Simulation summary

Calculations on AlBa3As3 (Cmce, orthorhombic) with PBE (remark: doubtful: it includes the strain energy of another functional's geometry) yield a formation energy of -1.15 eV per atom.
Calculations on Al3Ga3P2As4 (Cm, monoclinic) with r2SCAN+D3(BJ) (remark: doubtful: it includes the strain energy of another functional's geometry) yield a formation energy of -0.54 eV per atom.
Calculations on Nb2TaHf2CN4 (Cm, monoclinic) with PET-OMat-S (machine-learned potential) yield a formation energy of -1.23 eV per atom.
Calculations on SiGe (Cm) with PBE (remark: doubtful: it includes the strain energy of another functional's geometry) yield a formation energy of 0.03 eV per atom.
With PBE, we obtain for VInO3 (R32, rhombohedral) a formation energy of -1.81 eV per atom.
Calculations on Al3BiO6 (R3) with PBEsol yield a formation energy of -2.55 eV per atom.
Calculations on MnEuO2 (R-3m, rhombohedral) with PBE (remark: not the ground state) yield a formation energy of -1.96 eV per atom.
With r²SCAN, we obtain for Sn2GeSe6 (C2/m, monoclinic) (remark: doubtful: it includes the strain energy of another functional's geometry) a formation energy of -0.33 eV per atom.
Calculations on an isolated sheet of ordered InTe0.5Se0.5 with r²SCAN yield a formation energy of -0.55 eV per atom.
Calculations on ordered Ge0.25Si0.75O2 (P3, trigonal) with PBE+D3 (remark: doubtful: it includes the strain energy of another functional's geometry) yield a formation energy of -2.53 eV per atom.
Calculations on SnHfO4 (Cmmm, orthorhombic) with SevenNet-0+D3(BJ) (machine-learned potential) yield a formation energy of -2.71 eV per atom.
With r²SCAN, we obtain for LaCuAl3 (I4mm) (remark: doubtful: it includes the strain energy of another functional's geometry) a formation energy of -0.52 eV per atom.